{"compound": "ScZnInO₄(11-20) surface", "space_group": "#160", "system": "slab thickness = 6.8 Å", "method": "DFT (r2SCAN)", "electron affinity χ [eV]": 3.32}
{"compound": "Si3GeCSn", "space_group": "Cm", "method": "RPBE", "remark": "doubtful", "electronic density of states near the Fermi level (within about 0.4 eV) [states/eV per atom]": 0.152}
{"compound": "MgGeN₂", "space_group": "#156", "method": "DFT (PBE)", "bulk modulus B0 [GPa]": 127}
{"compound": "Ge₃Si₃N₈", "space_group": "#174", "system": "neutral N vacancy (next to 3 Si), 28 atoms per supercell", "method": "RPBE", "remark": "doubtful", "total magnetic moment per cell [Bohr magnetons]": 1}
{"compound": "KGeI3", "space_group": "R3m", "method": "DFT (r2SCAN)", "lattice parameter a [Å]": 8.284, "c lattice constant [Å]": 11.26, "mass density [g/cm³]": 3.667, "average nearest-neighbor distance [Å]": 2.933, "average distance from K to its 12 nearest neighbors [Å]": 4.298}
{"compound": "theta-Al₂O₃(100) surface", "system": "slab thickness = 17.4 Å", "method": "SevenNet-l3i5 (machine-learned potential)", "surface energy γ [J/m²]": 0.64, "expt.": "Al2O3 (phase not stated): mean surface energy = 0.905 J/m² (face)"}
{"compound": "Zr₅CN₄", "space_group": "#166", "method": "DFT (PBEsol)", "electronic density of states near the Fermi level (within about 0.4 eV) [states/eV per atom]": 0.298}
{"compound": "PbGeBr₂I₂", "space_group": "#10", "system": "free-standing 2D crystal, 3L", "method": "rVV10", "average nearest-neighbor distance [Å]": 2.987, "separation of the outermost nuclei along the surface normal [Å]": 17.24, "avg. interlayer spacing [Å]": 6.640}
{"compound": "alpha-CuInSe₂(110) surface", "system": "slab thickness = 6.1 Å", "method": "DFT (PBE)", "electron affinity χ [eV]": 4.44, "expt.": "CuInSe2 (chalcopyrite, I-42d): electron affinity = 4.58 eV (300 K)"}
{"compound": "CdS", "space_group": "P63/mmc", "system": "(10-10) surface, 9.9 Å film", "method": "DFT (LDA)", "computed minimum vertical band gap [eV]": 0.605, "expt.": "bulk CdS (wurtzite, P63mc): band gap = 2.5 eV (bulk)"}
{"compound": "In₂SeS", "space_group": "#164", "system": "free-standing 2D crystal, 2L", "method": "PBE+D3(BJ)", "cleavage energy Ecl [J/m²]": 0.31}
{"compound": "GaAlN₂(010) surface", "space_group": "#8", "system": "slab thickness = 4.8 Å", "method": "HSE06@PBE", "ionisation energy [eV]": 6.32}
{"compound": "dhcp Au(0001) surface", "system": "slab thickness = 7.2 Å", "method": "DFT (PBE)", "electron work function [eV]": 5.35, "expt.": "Au (Fm-3m): work function = 5.1 eV (photoelectric)"}
{"compound": "NaLi2H3", "space_group": "P-3m1", "system": "(10-10) surface, 13.1 Å film", "method": "MS2", "electron affinity χ [eV]": 1.08}
{"compound": "alpha-MgH₂(001) surface", "system": "slab thickness = 6.0 Å", "method": "PET-MAD-S 1.6 (machine-learned potential)", "surface energy γ [J/m²]": 0.75}
{"compound": "α-SnO", "space_group": "P4/nmm", "system": "sheet, 3 layers", "method": "r²SCAN+D3(BJ)", "electron affinity χ [eV]": 3.79, "expt.": "SnO (P4/nmm): electron affinity = 3.8 eV (printed film about 4 nm thick, UPS)"}